At the r²SCAN+rVV10 level, In4N3O (space group P-43m) shows an average volume per atom of 15.8 Å^3/atom. At the Boltzmann equation in r²SCAN, with Pd's mass set to 54.9 level, pyrite-type F2Pd (temperature: 300, mass of: Pd, mass: 54.9) (remark: without scattering by spins) shows a κL along b at 300 K (r2SCAN, phonon BTE, modified mass for one element) of 10.61 W/mK and a c-axis lattice thermal conductivity at 300 K from the Boltzmann transport equation in r2SCAN with the atomic mass of one element altered of 10.61 W/mK. According to r²SCAN+rVV10, LiSeTl (space group P3m1) has a crystallographic density Dx of 6.36 g/cm³, a decomposition energy (negative if stable) of 109 meV/atom and a cohesive energy Ec of 3.04 eV per atom. At the r²SCANh, of the electrons alone, at long wavelengths level, Bi2O3 (space group R-3c) shows a refractive index anisotropy (Δn) of 0.002 and an optical index n of 2.426. Experiment gives Bi2O3 (P21/c) a refractive index of 2.45 (at 589 nm). According to r²SCAN, H4LiPd2 (space group Cmcm) has an average volume per atom of 8.2 Å^3/atom. According to r²SCAN, the (20-1) facet of AlF6NOZn (space group C2/m) (remark: may be polar) has a γ_surf of 0.90 J m⁻². According to r²SCAN, the (131) facet of BTa3W2 (space group Cmcm) has a work function φ of 4.49 eV. According to r²SCAN, AuInSb8Zn2 (space group P21) (temperature: 300) has a r2SCAN BTE lattice thermal conductivity along c at 300 K of 2.68 W/mK. According to r²SCAN, Ti6Ni16Ge7 (space group Fm-3m) has a modulus of rigidity (G) of 92 GPa and a Young's modulus of 238 GPa. According to strained cells' levels (r²SCAN, without spin-orbit coupling), O2Ti(B) (temperature: 300, bands: hse06, carriers: holes, doping: 19) has a hole deformation potential Ξh of 1.8 eV. According to Boltzmann equation in r²SCAN+U, CuBeO2 (space group P42/mmc) (temperature: 300) (remark: without scattering by spins) has a r2SCAN+U direction-averaged lattice thermal conductivity κL at 300 K of 70.9 W/mK, a smallest principal value of the lattice thermal conductivity tensor at 300 K from the Boltzmann transport equation with r²SCAN+U of 44.37 W/mK and a r2SCAN+U Boltzmann-transport phonon thermal conductivity anisotropy factor (highest/lowest direction) at T = 300 K of 1.90. According to fully quasi-harmonic phonons in HSE06 (with r²SCAN's k-mesh correction), C40 Si2Ta has an average linear thermal expansion coefficient at 300 K (HSE06, full QHA) of 6.9 ×10⁻⁶ K⁻¹. Experimentally, Si2Ta (P6222) has a linear thermal expansion coefficient of 8.8 10⁻⁶/K (298 K).